- clean m-HfO2(-111), surface Hf atom (bonded to 6 O and H, and to Si of the adsorbate; 0.8 Å below the adsorbate-free surface's top heavy atom) beside reacted Si2H6 (split into SiH3 (on O) and SiH3 (on Hf)), surface concentration Γ = 0.76 nm⁻²: PBEsol ΔSCF on r2SCAN+rVV10 geometries (remark: its lab check passed, but had no case like this; other products may be lower; less sure for a transition metal in a compound) ΔBE(Hf 4f7/2) vs. the substrate peak -0.17 eV